First-principles data

At the DFT-PBEsol level, ordered Rb₁.₅K₀.₅CuSb (Pm) (uniaxially strained by -3.6% along [100]) shows an E_strain of 1.594 meV/atom and a σ (uniaxial, tension positive) of -0.392 GPa.

At the SevenNet-0 (machine-learned potential) level, VW₈ (I4/mmm) (+1.8% shear deformation between [100] and [001]) shows an E_strain of 0.401 meV/atom and a stress in shear of 0.458 GPa.